Q: What does PBEsol give for t-ZrO₂:Y (P42/nmc) with 12.5% Y on the cation sublattice and 3.12% charge-compensating V_O on the O sublattice (epitaxial constraint: polar phase (111), biaxial strain -2%, orientation of lowest energy for this phase, 1 SQS, Zr₂₈Y₄O₆₂) (remark: the same calculation in r2SCAN+rVV10 missed its lab check)?
A: The energy relative to the antipolar Pbca film is -46.2 meV per formula unit.